Relaxed structures from a DFT study of Si on As's site at the As core of the 30° Shockley partial in AlAs (F-43m)

They can include metastable forms and reference structures, such as a clean host or a free molecule. Learned potentials proposed many of the starting structures, and made any amorphous part.

The defect in the dipole's cell (Al288As287Si, charge -2, net moment 1 μB), relaxed in r2SCAN:
576
Lattice="21.4726 -19.6914 0.9582 20.3661 19.6914 -0.876 0 0 16.0645" pbc="T T T"
As 12.511 9.417 -0.38
Al 14.847 10.227 -0.256
Al 28.773 10.244 -0.31
As 17.217 6.14 -0.209
As 24.188 6.133 -0.177
Al 19.539 6.951 -0.175
Al 26.499 6.95 -0.231
As 19.515 9.41 -0.187
As 26.468 9.404 -0.233
Al 21.836 10.227 -0.181
As 14.875 12.692 -0.229
Al 17.209 13.509 -0.152
Al 24.156 13.508 -0.174
Al 24.256 3.677 -0.121
As 21.839 12.685 -0.143
As 17.271 15.968 -0.061
As 24.181 15.963 -0.094
Al 15.227 0.404 0.033
Al 22.074 0.4 0.024
Al 19.605 16.805 -0.037
As 12.992 -0.46 0.094
Al 26.906 -2.862 0.221
Al 13 -2.916 0.272
As 29.34 -6.95 0.381
As 31.69 -3.597 0.369
Al 10.752 -6.301 0.468
Al 31.67 -6.082 0.472
As 10.775 -3.905 0.465
As 8.406 -7.013 0.597
Al 6.124 -2.884 0.711
Al 34.046 -2.82 0.827
As 6.14 -0.418 0.88
Al 3.911 0.437 0.974
As 41.255 -0.423 1.072
Al 38.965 0.411 1.133
As 34.208 -0.376 1.227
As 4.232 2.888 1.214
Al 6.603 3.68 1.284
As 6.652 6.148 1.381
Al 34.544 3.748 1.479
As 34.586 6.196 1.515
Al 9.001 6.931 1.546
As 11.435 2.805 1.648
As 32.235 3.02 1.635
Al 11.345 10.264 1.605
As 9.581 -0.614 1.721
As 13.704 6.133 1.702
Al 29.955 7.011 1.659
As 29.94 9.452 1.679
Al 13.752 3.665 1.772
Al 27.723 3.684 1.827
As 20.71 6.136 1.84
As 27.663 6.143 1.771
Al 16.033 6.95 1.785
Al 23.026 6.952 1.831
As 16.021 9.413 1.764
As 22.997 9.409 1.823
Al 18.349 10.228 1.819
Al 25.313 10.228 1.783
As 25.308 12.681 1.817
As 30.078 -0.429 1.918
As 18.462 2.863 1.885
As 25.42 2.859 1.892
Al 20.775 3.678 1.899
As 18.365 12.689 1.857
Al 20.69 13.511 1.875
Al 23.063 16.806 1.938
As 23.257 -0.421 2.038
Al 11.764 0.37 2.025
Al 18.621 0.408 2.045
Al 25.56 0.403 2.003
As 20.739 15.97 1.962
As 16.333 -0.417 2.083
As 18.752 -16.817 2.211
Al 21.07 -15.987 2.174
As 21.141 -13.525 2.249
Al 21.138 -6.148 2.25
As 21.08 -3.691 2.179
Al 16.438 -2.874 2.202
Al 23.395 -2.875 2.181
Al 16.528 -12.689 2.309
Al 23.467 -12.707 2.258
As 16.532 -10.235 2.333
As 23.49 -10.244 2.283
Al 18.845 -9.42 2.286
Al 25.819 -9.431 2.328
As 18.823 -6.964 2.268
As 25.81 -6.969 2.296
Al 14.184 -6.166 2.344
As 14.148 -3.714 2.291
As 28.096 -3.689 2.27
Al 30.419 -2.831 2.305
Al 32.21 0.669 2.302
Al 28.139 -6.148 2.365
Al 9.586 -2.985 2.391
As 30.494 -10.277 2.464
Al 11.901 -9.461 2.463
As 11.893 -7.026 2.489
As 32.838 -6.945 2.511
Al 7.253 -6.187 2.617
Al 35.183 -6.16 2.727
As 7.268 -3.743 2.676
As 35.238 -3.698 2.816
Al 7.53 0.38 2.763
Al 37.593 -2.887 2.913
As 2.811 -0.421 2.979
Al 0.534 0.42 3.037
As 37.81 -0.432 3.121
Al 35.512 0.371 3.219
As 7.821 2.813 3.276
As 35.662 2.853 3.447
Al 33.433 6.998 3.544
Al 10.192 3.583 3.593
As 10.181 6.076 3.582
As 12.513 9.417 3.636
Al 31.142 3.826 3.676
As 31.103 6.258 3.664
Al 12.508 6.936 3.687
Al 28.783 10.256 3.701
As 14.951 2.857 3.82
As 28.887 2.86 3.825
As 17.214 6.136 3.808
As 24.193 6.138 3.838
Al 19.538 6.95 3.842
Al 26.504 6.964 3.782
As 19.518 9.41 3.829
As 26.474 9.418 3.782
Al 14.846 10.233 3.761
Al 21.84 10.231 3.835
As 14.869 12.7 3.79
Al 24.172 13.517 3.841
As 21.948 2.859 3.917
Al 17.273 3.675 3.874
Al 24.254 3.68 3.893
As 21.851 12.691 3.871
Al 17.204 13.511 3.867
As 24.221 15.977 3.916
As 26.689 -0.421 4.045
Al 22.092 0.403 4.035
Al 28.992 0.383 3.963
As 17.259 15.971 3.964
Al 19.594 16.804 3.983
As 12.812 -0.434 4.124
As 19.796 -0.417 4.056
Al 15.112 0.403 4.053
As 22.216 -16.809 4.175
Al 17.598 -15.995 4.234
Al 24.554 -15.985 4.186
As 17.607 -3.694 4.213
As 24.575 -3.696 4.212
Al 19.909 -2.873 4.178
Al 26.896 -2.868 4.245
As 17.668 -13.53 4.302
As 24.626 -13.521 4.269
Al 19.984 -12.706 4.265
Al 26.964 -12.711 4.336
As 20.001 -10.244 4.292
As 26.995 -10.242 4.349
Al 22.322 -9.427 4.288
As 15.354 -6.973 4.343
As 22.306 -6.967 4.267
Al 24.63 -6.154 4.291
Al 17.659 -6.149 4.278
Al 12.962 -2.888 4.283
As 13.071 -10.254 4.448
Al 15.374 -9.424 4.353
Al 29.332 -9.427 4.45
As 29.344 -6.948 4.397
As 31.704 -3.589 4.381
Al 10.708 -6.159 4.476
Al 31.674 -6.079 4.486
As 10.666 -3.699 4.472
As 8.402 -6.989 4.612
Al 6.182 -2.882 4.727
Al 34.082 -2.852 4.83
As 6.387 -0.418 4.826
Al 4.075 0.411 4.942
Al 32.279 0.668 4.891
As 41.207 -0.423 5.105
Al 38.914 0.412 5.172
As 4.263 2.872 5.218
As 34.415 -0.444 5.262
Al 6.627 3.658 5.283
As 6.664 6.133 5.381
Al 34.567 3.753 5.479
As 34.595 6.199 5.532
Al 9.007 6.925 5.56
Al 11.345 10.263 5.621
As 11.413 2.804 5.679
As 32.278 2.998 5.655
As 13.7 6.127 5.722
Al 29.95 7.025 5.689
As 29.937 9.465 5.7
Al 13.741 3.656 5.798
Al 27.713 3.69 5.816
As 27.659 6.15 5.783
Al 16.03 6.946 5.801
Al 23.027 6.951 5.846
As 16.021 9.41 5.778
As 22.996 9.407 5.839
Al 18.35 10.227 5.834
Al 25.312 10.226 5.801
As 25.304 12.678 5.838
As 18.462 2.862 5.901
As 25.412 2.861 5.905
Al 20.776 3.677 5.916
As 20.71 6.135 5.856
As 18.37 12.688 5.869
Al 20.696 13.513 5.887
Al 23.079 16.812 5.944
As 30.274 -0.364 5.961
Al 18.613 0.406 6.039
Al 25.528 0.404 6.033
As 20.753 15.972 5.969
As 16.321 -0.418 6.059
As 23.234 -0.423 6.065
Al 11.648 0.376 6.141
As 18.741 -16.816 6.228
Al 21.063 -15.987 6.192
As 21.076 -3.692 6.201
Al 16.427 -2.873 6.207
Al 23.39 -2.877 6.201
As 21.139 -13.524 6.266
Al 16.533 -12.685 6.325
Al 23.464 -12.703 6.276
As 23.492 -10.24 6.3
Al 18.845 -9.418 6.305
Al 25.822 -9.425 6.345
As 18.821 -6.962 6.289
As 25.82 -6.96 6.312
Al 14.18 -6.158 6.35
Al 21.136 -6.149 6.269
As 14.133 -3.706 6.287
As 28.122 -3.667 6.282
Al 30.45 -2.794 6.318
As 16.533 -10.232 6.354
Al 28.15 -6.133 6.38
As 30.496 -10.282 6.479
Al 11.895 -9.442 6.455
As 11.881 -7.001 6.453
As 32.836 -6.946 6.528
Al 7.248 -6.19 6.645
Al 9.56 -2.964 6.571
As 7.25 -3.751 6.724
Al 35.179 -6.159 6.753
As 35.225 -3.697 6.858
Al 37.578 -2.88 6.94
As 2.87 -0.413 6.933
Al 7.431 0.406 6.943
As 9.597 -0.587 6.95
Al 0.577 0.417 7.012
As 37.759 -0.421 7.177
Al 35.462 0.433 7.305
As 7.787 2.844 7.312
As 35.661 2.891 7.475
Al 10.174 3.582 7.627
As 10.175 6.076 7.603
Al 33.428 7.004 7.555
Al 31.12 3.763 7.667
As 31.112 6.212 7.669
Al 12.504 6.936 7.705
As 12.512 9.417 7.653
Al 28.773 10.254 7.721
As 14.959 2.855 7.838
As 28.853 2.885 7.83
As 17.216 6.14 7.824
Al 26.5 6.954 7.801
As 19.516 9.411 7.845
As 26.469 9.409 7.8
Al 14.848 10.227 7.776
As 14.877 12.692 7.803
Al 29.026 0.436 7.913
As 21.946 2.857 7.936
Al 17.274 3.68 7.89
Al 24.256 3.678 7.911
As 24.188 6.135 7.856
Al 19.539 6.952 7.858
Al 21.838 10.23 7.851
As 21.843 12.688 7.889
Al 17.211 13.509 7.88
Al 24.162 13.514 7.86
As 24.195 15.971 7.938
As 26.726 -0.411 8.031
As 17.275 15.969 7.97
Al 19.611 16.805 7.994
As 12.928 -0.438 8.127
As 19.763 -0.416 8.075
Al 15.186 0.401 8.069
Al 22.067 0.4 8.057
As 22.228 -16.812 8.182
Al 24.567 -15.991 8.191
As 17.588 -3.688 8.228
As 24.584 -3.69 8.225
Al 19.895 -2.871 8.194
Al 17.605 -15.988 8.257
As 17.671 -13.525 8.32
As 24.631 -13.527 8.276
Al 19.986 -12.704 8.283
Al 26.972 -12.726 8.343
As 20.005 -10.243 8.308
Al 22.325 -9.425 8.305
As 22.311 -6.965 8.282
Al 17.647 -6.145 8.294
Al 24.634 -6.149 8.305
Al 12.978 -2.896 8.304
Al 26.906 -2.861 8.254
As 26.997 -10.253 8.361
Al 15.364 -9.418 8.369
As 15.338 -6.964 8.359
As 29.341 -6.952 8.413
As 31.69 -3.598 8.401
As 13.052 -10.236 8.457
Al 29.331 -9.432 8.463
Al 10.742 -6.252 8.502
Al 31.67 -6.084 8.504
As 10.737 -3.843 8.509
As 8.405 -7 8.631
Al 6.141 -2.872 8.759
Al 34.046 -2.821 8.859
As 6.216 -0.407 8.917
Al 3.961 0.426 8.993
As 41.267 -0.423 9.099
Al 38.973 0.41 9.163
As 4.24 2.882 9.244
As 34.207 -0.377 9.259
Al 6.61 3.668 9.318
As 6.656 6.14 9.407
Al 34.544 3.749 9.509
As 34.586 6.197 9.544
Al 9.003 6.928 9.579
Al 11.345 10.264 9.638
As 11.427 2.806 9.695
As 32.235 3.021 9.667
As 13.702 6.132 9.737
Al 29.955 7.014 9.69
As 29.939 9.456 9.709
Al 13.744 3.663 9.812
As 27.663 6.145 9.802
Al 16.031 6.948 9.819
As 16.021 9.412 9.796
Al 25.31 10.226 9.817
As 30.078 -0.43 9.949
As 18.457 2.861 9.919
As 25.42 2.86 9.924
Al 20.771 3.676 9.932
Al 27.723 3.685 9.859
As 20.708 6.134 9.873
Al 23.024 6.95 9.864
As 22.994 9.407 9.855
Al 18.349 10.228 9.851
As 18.366 12.689 9.889
As 25.302 12.677 9.853
Al 20.692 13.512 9.907
Al 25.56 0.403 10.034
As 20.744 15.971 9.993
Al 23.07 16.808 9.971
As 9.535 -0.602 10.054
As 16.301 -0.414 10.121
As 23.256 -0.421 10.067
Al 11.715 0.369 10.104
Al 18.598 0.406 10.077
As 18.757 -16.818 10.242
Al 21.075 -15.989 10.204
As 21.079 -3.691 10.21
Al 16.421 -2.87 10.235
Al 23.394 -2.875 10.213
As 21.144 -13.527 10.28
Al 16.527 -12.688 10.34
Al 23.47 -12.709 10.289
As 23.491 -10.246 10.314
Al 18.844 -9.419 10.317
As 18.822 -6.963 10.298
As 25.811 -6.97 10.327
Al 21.137 -6.148 10.281
As 14.126 -3.697 10.326
As 28.097 -3.689 10.302
Al 30.42 -2.831 10.337
Al 32.21 0.669 10.334
As 16.532 -10.234 10.363
Al 25.82 -9.433 10.357
Al 14.174 -6.151 10.377
Al 28.14 -6.149 10.397
As 30.495 -10.279 10.496
Al 11.896 -9.444 10.491
As 11.88 -7.004 10.519
As 32.839 -6.946 10.543
Al 9.564 -2.967 10.499
Al 7.246 -6.191 10.657
As 7.254 -3.753 10.727
Al 35.183 -6.16 10.759
As 35.239 -3.698 10.848
Al 37.595 -2.887 10.944
Al 7.511 0.391 10.912
As 2.837 -0.418 11.001
As 37.813 -0.432 11.149
Al 0.552 0.417 11.061
Al 35.514 0.372 11.248
As 7.803 2.834 11.329
As 35.663 2.853 11.477
Al 10.183 3.583 11.642
As 10.178 6.077 11.618
Al 33.433 6.999 11.571
Al 31.142 3.826 11.707
As 31.102 6.258 11.695
Al 12.505 6.936 11.722
As 12.512 9.417 11.669
Al 28.781 10.251 11.735
As 17.211 6.133 11.841
Al 26.502 6.961 11.814
As 26.472 9.414 11.814
Al 14.846 10.232 11.793
As 14.869 12.7 11.822
As 14.945 2.853 11.857
As 21.947 2.858 11.948
As 28.887 2.86 11.856
Al 17.267 3.671 11.908
Al 24.253 3.678 11.924
As 24.191 6.136 11.869
Al 19.535 6.948 11.874
As 19.515 9.408 11.861
Al 21.837 10.228 11.868
As 21.846 12.688 11.904
Al 17.203 13.511 11.899
Al 24.166 13.514 11.877
Al 28.992 0.383 11.994
As 17.259 15.971 11.995
As 24.211 15.974 11.955
Al 19.593 16.804 12.013
As 19.794 -0.419 12.079
As 26.689 -0.421 12.075
Al 15.083 0.397 12.108
Al 22.089 0.402 12.062
As 22.22 -16.811 12.206
Al 24.557 -15.987 12.216
As 17.603 -3.695 12.239
As 24.575 -3.697 12.243
Al 19.906 -2.874 12.207
As 12.777 -0.421 12.216
Al 17.599 -15.996 12.264
As 17.669 -13.53 12.332
As 24.628 -13.523 12.298
Al 19.985 -12.707 12.295
As 20.002 -10.245 12.322
Al 22.323 -9.428 12.319
As 22.307 -6.968 12.297
Al 24.63 -6.155 12.321
Al 17.657 -6.149 12.307
Al 12.943 -2.874 12.33
Al 26.896 -2.869 12.277
Al 26.966 -12.712 12.362
As 26.995 -10.242 12.378
Al 15.373 -9.423 12.382
As 15.351 -6.972 12.368
As 29.345 -6.947 12.428
As 31.705 -3.589 12.413
As 13.069 -10.254 12.47
Al 29.332 -9.427 12.481
Al 10.704 -6.159 12.527
Al 31.674 -6.079 12.518
As 8.4 -6.997 12.647
As 10.659 -3.709 12.554
Al 6.173 -2.89 12.78
Al 34.083 -2.851 12.861
As 6.342 -0.427 12.917
Al 32.279 0.668 12.922
Al 4.051 0.414 12.999
As 41.21 -0.422 13.127
Al 38.917 0.411 13.198
As 34.416 -0.443 13.292
As 4.252 2.877 13.256
Al 6.61 3.678 13.326
As 6.657 6.149 13.416
Al 34.567 3.753 13.509
As 34.594 6.199 13.56
Al 9.004 6.93 13.594
As 11.407 2.794 13.716
As 32.278 2.999 13.687
Al 29.95 7.019 13.721
As 29.938 9.458 13.731
Al 11.345 10.265 13.653
Al 13.728 3.652 13.829
Al 27.713 3.688 13.848
As 13.698 6.125 13.755
As 27.659 6.147 13.815
Al 16.027 6.945 13.834
As 16.02 9.409 13.81
Al 25.307 10.217 13.834
As 18.463 2.861 13.932
As 25.412 2.86 13.937
Al 20.776 3.675 13.947
As 20.709 6.133 13.888
Al 23.025 6.947 13.878
As 22.992 9.402 13.871
Al 18.348 10.225 13.866
As 18.367 12.686 13.902
As 25.295 12.666 13.872
Al 20.691 13.511 13.92
As 30.274 -0.363 13.993
As 20.742 15.97 14.002
Al 23.066 16.81 13.979
As 16.338 -0.422 14.086
As 23.234 -0.425 14.093
Al 18.624 0.405 14.068
Al 25.528 0.402 14.064
Al 21.063 -15.987 14.222
As 21.076 -3.693 14.23
Al 16.431 -2.877 14.238
Al 23.39 -2.878 14.231
As 18.741 -16.816 14.259
As 21.139 -13.524 14.297
Al 23.465 -12.702 14.306
As 23.492 -10.239 14.33
Al 18.845 -9.419 14.335
As 18.822 -6.964 14.318
As 25.82 -6.961 14.344
Al 21.136 -6.15 14.299
As 14.141 -3.715 14.312
As 28.122 -3.667 14.314
Al 30.45 -2.794 14.35
Al 11.578 0.355 14.274
Al 16.533 -12.686 14.355
As 16.533 -10.233 14.382
Al 25.822 -9.426 14.376
Al 14.183 -6.165 14.38
Al 28.15 -6.133 14.412
As 30.496 -10.277 14.512
Al 11.899 -9.46 14.484
As 11.891 -7.026 14.483
As 32.836 -6.944 14.56
Al 7.239 -6.206 14.677
Al 9.553 -2.946 14.661
Al 35.179 -6.158 14.785
As 7.246 -3.778 14.762
As 35.225 -3.696 14.889
Al 37.578 -2.879 14.971
As 2.839 -0.414 14.976
Al 0.555 0.419 15.047
Al 7.404 0.406 15.015
As 37.761 -0.42 15.206
Si 9.545 -0.596 15.284
Al 35.463 0.434 15.336
As 7.762 2.862 15.349
As 35.661 2.892 15.506
Al 10.157 3.584 15.647
As 10.171 6.079 15.636
Al 33.43 6.997 15.587
Al 31.12 3.761 15.699
As 31.112 6.209 15.702
Al 12.501 6.936 15.736
Al 29.026 0.435 15.945
As 14.964 2.854 15.865
As 28.852 2.884 15.862
Al 17.277 3.681 15.92
As 21.948 2.856 15.967
As 19.773 -0.417 16.104
As 26.725 -0.412 16.063
As 22.22 -16.81 16.217
Al 24.558 -15.986 16.225
Al 19.9 -2.873 16.225
Al 17.605 -15.987 16.288
As 24.627 -13.522 16.31
Al 19.986 -12.704 16.314
As 20.005 -10.243 16.339
Al 22.325 -9.425 16.337
As 22.311 -6.965 16.313
Al 17.651 -6.149 16.325
Al 24.634 -6.15 16.337
As 17.596 -3.693 16.258
As 24.583 -3.691 16.257
As 17.67 -13.524 16.352
Al 26.967 -12.719 16.379
As 26.995 -10.248 16.395
Al 15.366 -9.425 16.4
As 15.343 -6.972 16.388
As 13.056 -10.246 16.49
Al 29.33 -9.429 16.496
